Simulation summary

Al3GaBP5 [Cm] was studied in r2SCAN meta-GGA, where its formation energy from the elements equals -0.53 eV/atom.
Within r2SCAN+rVV10, the HPbOI(010) surface [Pnma, no. 62] (t_film = 4.2 Å) is found to have a conduction band minimum below the vacuum level of 2.60 eV.
Within TM, a neutral Cu interstitial in Ga8Te3Se5 [Cm] (32-atom cell) is found to have a computed widest band gap in the vicinity of the Fermi level of 0.634 eV and a computed E_gap (HOMO-LUMO) of 0.000 eV.
Within r2SCAN meta-GGA, the VTi2Si3(010) surface [Amm2, no. 38] (t_film = 7.5 Å) is found to have a mean NN distance of 2.493 angstrom, a geometric slab thickness excluding atomic radii of 5.933 angstrom and a separation of the closest pair of atoms of 2.357 angstrom.
Al-site In in AlCu4Y2Ge3 [P-4m2, no. 115] (substitution level 1/4) was studied in r2SCAN+SOC, where its substitutional energy equals 0.65 eV.
Within r2SCAN meta-GGA, Ta2PdAl3 [P63/mmc] is found to have a formation energy from the elements of -0.58 eV/atom.
Within HSE06 hybrid DFT, a neutral O vacancy in Ba2CdTeO6 [Fm-3m] (30-atom cell) is found to have a computed E_gap (HOMO-LUMO) of 0.523 eV.
the ZrScPSe(11-20) surface [R3m, no. 160] (t_film = 9.2 Å) was studied in v2-sregTM, where its density of states within about 0.2 eV of the Fermi energy equals 0.633 states/eV per atom.